Calculations on the neutral point defect Va_{Cu} in CuSnSb2 [I-42d, no. 122] (32 atoms per supercell) with PBEsol yield a mean density of states in a window of roughly ±0.4 eV centred on E_F of 0.491 states/eV per atom.
With r²SCAN, we obtain for the point defect Ge_{Ru} in RuAl6 [Cmcm, no. 63] (1/4 substitution) a substitutional energy of 4.47 eV.
With r2SCAN+D3(BJ), we obtain for Mo4AlS8 (001) [I-4m2, no. 119] (14.5 Å thick film) (remark: doubtful: it includes the strain energy of another functional's geometry) a γ_surf of 0.68 J m⁻².
With r²SCAN, we obtain for the neutral point defect Va_{Cu} in Cu2HgSnSe2Te2 [Fmm2, no. 42] (32 atoms per supercell) a mean density of states in a window of roughly ±0.4 eV centred on E_F of 0.332 states/eV per atom.
Calculations on the point defect Sb_{Pt} (10-fold site) in Pt2Ge [P31m, no. 157] (1/18 substitution) with PBEsol yield a mean density of states in a window of roughly ±0.4 eV centred on E_F of 0.333 states/eV per atom.
Calculations on Tl2InTiCl6 [R-3] with vdW-DF yield a cell volume per atom of 31.2 Å³ per atom.
Calculations on Co2AgSn4 [R-3m, no. 166] with PBEsol yield a mean density of states in a window of roughly ±0.2 eV centred on E_F of 0.533 states/eV per atom.
With r²SCAN, we obtain for the neutral point defect Va_{Hf} in HfTi5C3N3 [P4mm, no. 99] (48 atoms per supercell) a mean density of states in a window of roughly ±0.4 eV centred on E_F of 0.263 states/eV per atom.
Calculations on the point defect Cu_{Au} in Y3Ru2Au [P4/mmm, no. 123] (1/4 substitution) with LDA (remark: doubtful: it includes the strain energy of another functional's geometry) yield a substitutional energy of 1.42 eV.
Calculations on the point defect Al_{Zn} in SrAgZnSi2 [I-4m2, no. 119] (1/5 substitution) with HSE06 yield a mean density of states in a window of roughly ±0.4 eV centred on E_F of 0.182 states/eV per atom.
With r2SCAN+D3(BJ), we obtain for the (101) surface of Y2Sc4Sn3O2 [I4/mmm] (12.8 Å film) a γ_surf of 1.40 J m⁻².
With r2SCAN+rVV10, we obtain for Hf2ZrNiPd3As4 [Cm, no. 8] an electron effective mass m* of 0.51 m0.
With PBEsol, we obtain for the point defect Ge_{N} in KNCO [R3m, no. 160] (1/16 substitution) a substitutional energy of 4.31 eV.
With LDA, we obtain for a sheet of Ga2SeS [R3m] (2 layers) a computed band gap of 1.61 eV.
Calculations on HfGe2BiO8 [I-4m2, no. 119] with mBEEF yield a mean density of states in a window of roughly ±0.4 eV centred on E_F of 0.138 states/eV per atom.
Calculations on La2Y3 (11-20) [R-3m, no. 166] (7.2 Å thick film) with HSE06 yield a mean density of states in a window of roughly ±0.2 eV centred on E_F of 1.227 states/eV per atom.